Calculated properties

An O atom (bonded to 2 In and 2 Zn; 3.50 Å from the defect) at an O vacancy (charge 0; the missing O was bonded to 1 In and 3 Zn; nearest metals Zn at 1.9 Å, In at 2.2 Å, Zn at 2.3 Å, Zn at 2.3 Å and In at 3.3 Å) in a-In-Zn-O (cation ratio In:Zn = 2:1) was studied in HSE06 on r2SCAN geometries (remark: such values missed their lab check; a learned potential made the glass; includes a lasting rearrangement of the glass), where its ¹⁷O quadrupole coupling C_Q (eQV_zz/h) equals 2.30 MHz.

An O atom (bonded to 1 In and 2 Zn at 1.89 to 2.00 Å) in amorphous 3:2:1 indium-gallium-zinc oxide (pristine, quenched model 8) was studied in r2SCAN with semicore states (remark: such values missed their lab check; a learned potential made the glass; the sign means little, as η is near 1), where its ¹⁷O quadrupole coupling C_Q (eQV_zz/h) equals 4.39 MHz.

Within r2SCAN with semicore states, an O atom (bonded to 2 In and 1 Ga at 1.80 to 2.18 Å) in amorphous In-Ga oxide (In:Ga = 1:1) (defect-free, quenched sample 6) (remark: such values missed their lab check; a learned potential made the glass) is found to have a ¹⁷O quadrupole coupling C_Q (eQV_zz/h) of 5.40 MHz.

An O atom (bonded to 3 Ga; 2.35 Å from the defect) at interstitial H (charge -1; as a hydroxyl; nearest metals Ga at 2.6 Å, Ga at 2.7 Å, Ga at 2.8 Å, Ga at 2.9 Å and Ga at 3.0 Å) in a-In-Ga-O (cation ratio In:Ga = 1:5) was studied in HSE06 on r2SCAN geometries (remark: such values missed their lab check; a learned potential made the glass; metals trap two of the electrons, and in HSE06 such forms are almost never as stable as charge +1; includes a lasting rearrangement of the glass), where its ¹⁷O quadrupole coupling C_Q (eQV_zz/h) equals 4.00 MHz.

An O atom (bonded to 3 Ga; 1.74 Å from the defect) at interstitial H (charge +1; as a hydroxyl; nearest metals Zn at 2.4 Å, Ga at 2.5 Å, Ga at 2.8 Å, Ga at 2.8 Å and Ga at 2.9 Å) in a-Ga-Zn-O (cation ratio Ga:Zn = 2:1) was studied in r2SCAN (remark: such values missed their lab check; a learned potential made the glass; includes a lasting rearrangement of the glass), where its ¹⁷O quadrupole coupling C_Q (eQV_zz/h) equals 4.17 MHz and its quadrupole asymmetry parameter η equals 0.36.

An O atom (bonded to 3 Ga; 2.41 Å from the defect) at interstitial H (charge +1; as a hydroxyl; nearest metals Ga at 2.3 Å, Ga at 2.6 Å, Ga at 2.7 Å, Ga at 2.7 Å and Ga at 2.9 Å) in amorphous Ga2O3 was studied in LAK on r2SCAN geometries (remark: such values missed their lab check; a learned potential made the glass), where its ¹⁷O quadrupole coupling C_Q (eQV_zz/h) equals 4.14 MHz.

An O atom (bonded to 3 Ga; 3.01 Å from the defect) at an O vacancy holding one H (charge +1; as H on metal; the missing O was bonded to 2 In and 2 Ga; nearest metals Ga at 1.9 Å, Ga at 2.2 Å, In at 2.4 Å, In at 2.4 Å and Zn at 3.5 Å) in amorphous 2:3:1 indium-gallium-zinc oxide was studied in r2SCAN (remark: such values missed their lab check; a learned potential made the glass), where its ¹⁷O quadrupole coupling C_Q (eQV_zz/h) equals 5.27 MHz and its quadrupole asymmetry parameter η equals 0.51.

Within LAK on r2SCAN geometries, an O atom (bonded to 4 In and 1 Zn; 3.06 Å from the defect) at interstitial H (charge +1; as a hydroxyl; nearest metals Zn at 2.4 Å, In at 2.6 Å, Zn at 2.7 Å, In at 2.7 Å and In at 2.8 Å) in a-In-Zn-O (cation ratio In:Zn = 5:1) (remark: such values missed their lab check; a learned potential made the glass) is found to have a ¹⁷O quadrupole coupling C_Q (eQV_zz/h) of -1.89 MHz.

An O atom (bonded to 3 Ga; to 2 Ga without the defect; 3.46 Å from the defect) at an O vacancy holding two H (charge 0; as two H on metals; the missing O was bonded to 3 Ga; nearest metals Ga at 1.9 Å, Ga at 2.1 Å, Ga at 2.6 Å, Ga at 3.0 Å and Ga at 3.4 Å) in a-Ga-Zn-O (cation ratio Ga:Zn = 5:1) was studied in LAK on r2SCAN geometries (remark: such values missed their lab check; a learned potential made the glass), where its ¹⁷O quadrupole coupling C_Q (eQV_zz/h) equals 4.85 MHz.

Within r2SCAN, an O atom (bonded to 1 In, 1 Ga and 2 Zn; 3.44 Å from the defect) at an O vacancy holding two H (charge 0; as two H on metals; the missing O was bonded to 4 Zn; nearest metals Zn at 1.9 Å, Zn at 1.9 Å, Zn at 1.9 Å, Zn at 2.2 Å and Ga at 3.5 Å) in amorphous 5:1:6 indium-gallium-zinc oxide (remark: such values missed their lab check; a learned potential made the glass) is found to have a ¹⁷O quadrupole coupling C_Q (eQV_zz/h) of -1.29 MHz and a quadrupole asymmetry parameter η of 0.83.

Within LAK on r2SCAN geometries, an O atom (neighbours Zn at 1.95 Å (which has 3 O), Zn at 1.96 Å (4 O), Zn at 1.98 Å (5 O), Zn at 1.99 Å (4 O); 2.65 Å from the defect) at an O vacancy (charge 0; the missing O was bonded to 1 Ga and 3 Zn; nearest metals Zn at 1.4 Å, Ga at 1.7 Å, Zn at 1.9 Å, Zn at 2.4 Å and Zn at 3.4 Å) in a-Ga-Zn-O (cation ratio Ga:Zn = 1:2) (remark: such values missed their lab check; a learned potential made the glass) is found to have a ¹⁷O quadrupole coupling C_Q (eQV_zz/h) of -2.36 MHz and a quadrupole asymmetry parameter η of 0.30.

Within LAK on r2SCAN geometries, an O atom (bonded to 2 In and 1 Ga at 1.86 to 2.28 Å) in a-In-Ga-O (cation ratio In:Ga = 2:1) (pristine, quenched model 5) (remark: such values missed their lab check; a learned potential made the glass) is found to have a ¹⁷O quadrupole coupling C_Q (eQV_zz/h) of 4.30 MHz.

An O atom (bonded to 1 In and 2 Ga; 3.49 Å from the defect) at an O vacancy (charge 0; the missing O was bonded to 3 Ga; nearest metals Ga at 1.4 Å, Ga at 1.7 Å, Ga at 2.4 Å, Ga at 3.5 Å and In at 3.6 Å) in amorphous 1:4:1 indium-gallium-zinc oxide was studied in LAK on r2SCAN geometries (remark: such values missed their lab check; a learned potential made the glass), where its ¹⁷O quadrupole coupling C_Q (eQV_zz/h) equals 3.68 MHz.

Within LAK on r2SCAN geometries, an O atom (bonded to 1 Ga and 2 Zn at 1.80 to 1.96 Å) in amorphous Ga-Zn oxide (Ga:Zn = 1:1) (defect-free, quenched sample 4) (remark: such values missed their lab check; a learned potential made the glass) is found to have a ¹⁷O quadrupole coupling C_Q (eQV_zz/h) of 5.16 MHz.

Within r2SCAN, an O atom (bonded to 1 In and 3 Zn; 3.05 Å from the defect) at two interstitial H from a split H2 (charge 0; as one H on metal and a hydroxyl; the metals nearest to either H are Zn at 1.7 Å, Zn at 1.7 Å, Zn at 2.3 Å, Ga at 2.4 Å and Ga at 2.6 Å) in amorphous InGaZnO4 of low density (5.53 g/cm³) (remark: such values missed their lab check; a learned potential made the glass) is found to have a ¹⁷O quadrupole coupling C_Q (eQV_zz/h) of 2.65 MHz and a quadrupole asymmetry parameter η of 0.21.

Within r2SCAN, an O atom (bonded to 3 Zn; 2.85 Å from the defect) at an O vacancy holding one H (charge +1; as H on metal; the missing O was bonded to 3 Zn; nearest metals Zn at 1.7 Å, Zn at 1.8 Å, Zn at 2.7 Å, Zn at 2.9 Å and Zn at 3.2 Å) in a-In-Zn-O (cation ratio In:Zn = 1:2) (remark: such values missed their lab check; a learned potential made the glass) is found to have a ¹⁷O quadrupole coupling C_Q (eQV_zz/h) of 5.32 MHz and a quadrupole asymmetry parameter η of 0.33.

Within r2SCAN, an O atom (bonded to 2 In and 1 Ga; 3.88 Å from the defect) at interstitial H (charge +1; as a hydroxyl; nearest metals Ga at 2.4 Å, In at 2.8 Å, Ga at 2.8 Å, In at 3.0 Å and Ga at 3.1 Å) in amorphous In-Ga oxide (In:Ga = 1:2) (remark: such values missed their lab check; a learned potential made the glass) is found to have a ¹⁷O quadrupole coupling C_Q (eQV_zz/h) of 5.65 MHz and a quadrupole asymmetry parameter η of 0.40.